{"formula": "monoclinic ScSbSe3", "sg": "P21/m", "xc": "GGA-PBEsol", "computed band gap [eV]": 0.5}
{"formula": "rhombohedral CdZn4Se2Te3", "sg": "R3m", "xc": "PET-MAD-S 1.6+D3(BJ) (machine-learned potential)", "ΔH_f [eV/atom]": -0.6}
{"formula": "trigonal HfMoSe3Te", "sg": "P3m1", "xc": "rev-vdW-DF2", "cell volume per atom [Å³/atom]": 24}
{"formula": "cubic Au3TaSe4", "sg": "P-43m", "xc": "GGA-PBEsol", "remark": "doubtful: two programs disagree under PBEsol", "cell volume per atom [Å³/atom]": 27}
{"formula": "hexagonal perovskite Ba5Ta4O15", "xc": "WC", "computed lowest direct bandgap [eV]": 3.144}
{"formula": "orthorhombic TaW2Si6", "sg": "C222", "xc": "OFR2", "density of states within about 0.2 eV of the Fermi energy [states/eV per atom]": 0.246}
{"formula": "hexagonal YOs", "sg": "P63/mmc", "xc": "MACE-MPA-0 (machine-learned potential)", "VRH shear modulus G [GPa]": 40.74, "modulus of elasticity (Hill average) [GPa]": 108.8, "C11 [GPa]": 156.8, "C12 [GPa]": 70.44, "C13 [GPa]": 71.03, "C33 [GPa]": 290.1}
{"formula": "hexagonal ZrNi2Sb", "sg": "P63/mmc", "xc": "GGA-PBEsol", "ΔH_f [eV/atom]": -0.6}
{"formula": "Ba2IrNiO6", "sg": "Fm-3m", "xc": "PBEsol+U", "density of states within about 0.2 eV of the Fermi energy [states/eV per atom]": 0.322, "spin polarization ratio near the Fermi energy [%]": 43.72, "maximum local spin moment [Bohr magnetons]": 1.831}
{"formula": "monoclinic Ca2MoO5", "sg": "C2", "case": "6 GPa", "xc": "r2SCAN meta-GGA", "lowest zone-center optical phonon frequency (negative if imaginary) [cm⁻¹]": 160.6}
{"formula": "monoclinic Cu2MnSnTeSe3", "sg": "Cm", "xc": "r2SCAN meta-GGA", "cell volume per atom [Å³/atom]": 25}
{"formula": "Sr2MgS3", "sg": "P-3m1", "xc": "PET-OMat-S (machine-learned potential)", "cell volume per atom [Å³/atom]": 24}
{"formula": "LaZn4Pd", "sg": "F-43m", "xc": "vdW-DF2", "remark": "doubtful: it includes the strain energy of another functional's geometry", "ΔH_f [eV/atom]": -0.3}
{"formula": "orthorhombic BaCu2HfS4", "sg": "I222", "xc": "PET-OMAD-S (machine-learned potential)", "ΔH_f [eV/atom]": -1.2}
{"formula": "cubic Cu3AsSe4", "sg": "P-43m", "xc": "GGA-PBEsol", "lowest zone-center optical phonon frequency (negative if imaginary) [cm⁻¹]": 60.99}
{"formula": "Heusler TiPd2Sn", "xc": "GGA-PBEsol", "lowest zone-center optical phonon frequency (negative if imaginary) [cm⁻¹]": 89.21}